Calculated properties

Cs4CrS4 (P4_2/nmc, #137) by r2SCAN+rVV10 shifted to the HSE06 gap → refractive index at 589 nm (across c) 2.14, refractive index at 589 nm (along c) 2.09
KAg2Cl3 (Cmcm, #63) by r2SCAN+rVV10 shifted to the HSE06 gap → refractive index at 589 nm (along a) 1.76, refractive index at 589 nm (along b) 1.83, refractive index at 589 nm (along c) 1.78
CrTiMoO6 (P42nm) by r2SCAN+U shifted to the HSE06 gap → refractive index at 589 nm (across c) 3.26, refractive index at 589 nm (along c) 3.16
BiSb7Te12 (C2/m, #12) by r2SCAN+rVV10 shifted to the HSE06 gap → refractive index at 589 nm (along b) 5.19, refractive index at 589 nm (along a) 5.20, refractive index at 589 nm (perpendicular to the ab plane) 7.31